KAuNpS3 (Cmcm) was studied in r2SCAN+rVV10, where its me* along a equals 2.0 m_0 and its me* along c equals 6.7 m_0.

Within r2SCAN+rVV10, ZnIn2TeS3 (P2/m) is found to have an effective electron mass in the b direction of 0.21 m_0, an electron m* at 6° relative to the a axis of 0.28 m_0 and an electron effective mass in a direction tilted 6 degrees from the perpendicular to the ab plane of 0.29 m_0.

Within r2SCAN+rVV10, ScTeBr (Pmmn) is found to have a me* along a of 1.0 m_0, an effective electron mass in the b direction of 1.0 m_0 and a me* along c of 2.2 m_0.

Within r²SCAN, BaLaZrN3 (P2_1/m) is found to have an electron m* at 22° relative to the a axis of 0.60 m_0, a me* at 4° from [101] of 1.1 m_0 and an effective electron mass in the b direction of 1.5 m_0.

Within r²SCAN, Na2DyYS4 (P2/m) is found to have an electron effective mass in a direction tilted 4 degrees from the perpendicular to the ab plane of 0.74 m_0 and a conduction-band effective mass normal to that direction of 0.51 m_0.

Within r2SCAN+rVV10, C18H24I2 (P-1) is found to have a me* at 2° from [1−10] of 1.2 m_0, a me* at 7° from [11−1] of 7.4 m_0 and a me* at 7° from [111] of 11 m_0.

Within r2SCAN+rVV10, In4Se3S (P63mc) is found to have an in-plane electron effective mass m*ab of 0.17 m_0 and a me* along c of 0.11 m_0.

ZrVO4F (C2/m) was studied in r²SCAN, where its me* along [10−1] equals 1.0 m_0, its effective electron mass in the b direction equals 1.9 m_0 and its me* at 19° from [101] equals 3.6 m_0.

C7H5CuN3O2 (Pnma) was studied in r2SCAN+rVV10, where its effective electron mass in the b direction equals 3.9 m_0.

Cs3CePm2S6 (C2/m) was studied in r2SCAN+rVV10, where its effective electron mass in the b direction equals 0.53 m_0, its me* along a equals 0.53 m_0 and its effective electron mass along c* equals 0.62 m_0.

Ba4MnRuO8 (Cmmm) was studied in r2SCAN+U, where its me* along c equals 0.40 m_0 and its me* along a equals 0.40 m_0.

AgMgPO4 (I-4) was studied in r²SCAN, where its in-plane electron effective mass m*ab equals 0.51 m_0 and its me* along c equals 0.52 m_0.